Simulation summary

HSE06 predicts that GaAsSe₃ [Cmc2₁, orthorhombic] has a calculated VBM–CBM gap of 1.52 eV.
HSE06 predicts that CrPrTeO₆ [P3̄1c, trigonal] (remark: 4f levels left out) has a calculated VBM–CBM gap of 4.41 eV.
DD-r2SCANH with spin-orbit coupling predicts that HgAg₂SiSe₃S [Cm, monoclinic] has a calculated VBM–CBM gap of 1.18 eV.
HSE06 gives Sb₃O₄F [P2/c, monoclinic] a calculated VBM–CBM gap of 3.58 eV.
HSE06 predicts that Y₂Ge₂O₇ (yttrium pyrogermanate) [C2/m, monoclinic] has a calculated VBM–CBM gap of 5.90 eV.
r2SCAN+rVV10 gives Sn₄In₇Cd₄CrAs₁₆ [I4̄, tetragonal] a calculated VBM–CBM gap of 0.00 eV.
HSE06 gives Ba₄SbCl₅ [Immm, orthorhombic] a calculated VBM–CBM gap of 1.93 eV.
HSE06 gives InBa₃As₃ [Cmce, orthorhombic] a calculated VBM–CBM gap of 1.09 eV.
HSE06 gives Ga₂SrB₂O₇ [Cmcm, orthorhombic] a calculated VBM–CBM gap of 6.02 eV.
r²SCAN predicts that Y₂CTe [R3̄m, rhombohedral] has a calculated VBM–CBM gap of 0.00 eV.
HSE06 gives ZrGe₂O₆ [P4₂/mnm, tetragonal] a calculated VBM–CBM gap of 4.46 eV.
In the lab, Ga2O3 (R-3c) shows a band gap of 5.1 eV (α, corundum). GW (G0W0@r2SCAN) gives corundum-type gallium(III) oxide (start: r²SCAN) a calculated VBM–CBM gap of 4.87 eV.